NpAl3 (Pm-3m, no. 221), uniaxial [110] strain of +3%
functional: SevenNet-0 (machine-learned potential)
remark: not the ground state
minimum optical phonon frequency ω_min at the Γ point (imaginary modes negative): 86.09 cm-1

IrRuZnGa (F-43m), +2% biaxial strain in the (110) plane
functional: r²SCAN
N(E) within ~0.2 eV of E_F: 0.903 states/eV per atom
average band velocity magnitude at E_F: 4.490 10⁵ m/s
ΔE vs. the undeformed cell: 12.27 meV/atom
average in-plane stress (tensile positive): 7.055 GPa